Simulation summary

We ran DFT (r2SCAN) on the coincidence interface of Ru(0001) with O-terminated α-quartz SiO2(0001) (matched at 13:4 surface cells, rotated by 13.9°, SiO2 strained by -0.9% and -0.9%) (remark: not checked against measurements; an idealized interface; the bare oxygen-rich face may have a lower form; its electronic or magnetic state is unsure) and found that its W_cl inside Ru (interfacial Ru layer stays attached) is 5.56 J/m2.